reaction of SiH₃N(CH₃)₂ with (CH₃)₂NNH₂ to form SiH₃NHN(CH₃)₂ and HN(CH₃)₂ in the gas phase by ωB97M-V//ωB97X-D3(BJ) -> enthalpy of reaction at 298 K -1.6 kJ/mol, reaction free energy ΔG at 100 °C and 1 bar -0.6 kJ/mol, reaction free energy ΔG at 200 °C and 1 bar -0.2 kJ/mol, reaction free energy ΔG at 300 °C and 1 bar 0.3 kJ/mol, reaction free energy ΔG at 400 °C and 1 bar 0.7 kJ/mol
α-cristobalite SiO₂(101) slab with 4.9 single Si–OH groups per square nanometer of surface, reaction O-GeCl3* + NH3 → O-GeCl2(NH2)* + HCl (co-reactant's ligand exchange; following O-H* + GeCl4 → O-GeCl3* + HCl; the grafted Ge is bonded to one O of the surface), 1.63 nm² surface cell by r²SCAN+rVV10 (remark: this method missed its lab check on barriers) -> forward barrier from the adsorbed state 0.76 eV, relative energy of the TS (separated reactants = 0) -0.13 eV, reverse activation energy relative to the adsorbed products 0.16 eV, overall barrier for reaction and desorption, taken as the largest uphill energy difference from any earlier to any later state 1.09 eV
θ-aluminium oxide (C2/m), vacant oxygen site, on O bonded to 3 Al at 1.79 Å on average, magnetization 1 μB per cell at charge +1 and 0 μB per cell at charge 0, not the lowest-energy form at charge +1 by DD-r²SCAN (remark: one charge is never the lowest (negative U)) -> donor level (0/+1) above Ev 4.01 eV, donor level (0/+1) below Ec 4.64 eV
MoS2 (P63/mmc), 2H polytype, in tension along [0001], other stresses relaxed by r²SCAN+rVV10 -> σ_true at 11.3% tensile strain 1.80 GPa, σ_true at 11.9% tensile strain 1.79 GPa, σ_true at 12.5% tensile strain 1.77 GPa, σ_true at 13.1% tensile strain 1.75 GPa, σ_true at 13.8% tensile strain 1.71 GPa, σ_true at 15% tensile strain 1.64 GPa